First-principles data

Ta$_{6}$RhAu (Pm$\bar{3}$, No. 200), 197Au Mössbauer effect; r²SCAN; ΔE$_{Q}$(Au) 0.00 mm/s
LiMgSeI (R3m, No. 160); r2SCAN+rVV10 shifted to the HSE06 gap; long-wavelength index of refraction 1.97; electronic part of the relative permittivity (ε$_{el}$) 3.87; refractive index at 589 nm 2.03; double refraction at long wavelengths 0.011; birefringence value (Δn) at λ = 589 nm 0.014; Abbe number V$_{d}$ 21
La$_{2}$Rh$_{4}$CuGa$_{3}$ (P$\bar{4}$m2, No. 115); r²SCAN; shortest Rh–Ga bond length 2.47 Å; shortest Rh–Cu bond length 2.52 Å; shortest La–Rh bond length 3.26 Å
AmCmV$_{2}$O$_{8}$ (I$\bar{4}$m2, No. 119); r2SCAN shifted to the HSE06 gap; long-wavelength index of refraction 2.03; electronic part of the relative permittivity (ε$_{el}$) 4.13; refractive index at 589 nm 2.08; double refraction at long wavelengths 0.139; birefringence value (Δn) at λ = 589 nm 0.149; Abbe number V$_{d}$ 29
La$_{3}$MgZn$_{8}$ (R3m, No. 160); r²SCAN; nearest-neighbour Zn–Zn distance 2.72 Å; shortest Mg–Zn bond length 3.17 Å; shortest La–Zn bond length 3.19 Å
EuCu (Pnma, No. 62); r²SCAN; Eu 5d projected DOS at the Fermi level (states/eV per Eu atom) 0.64; Eu 4f projected DOS at the Fermi level (states/eV per Eu atom) 0.27; Cu 3d projected DOS at the Fermi level (states/eV per Cu atom) 0.054
Mg$_{8}$Ni$_{2}$Pt (C2/m, No. 12); r²SCAN; shortest Mg–Ni bond length 2.60 Å; shortest Mg–Pt bond length 2.69 Å
AgScSnSe$_{4}$ (Imma, No. 74); r2SCAN+rVV10; L* (CIELAB colour) 63; CIELAB a* -3; yellowness (b*) 0.00; C*$_{ab}$ 3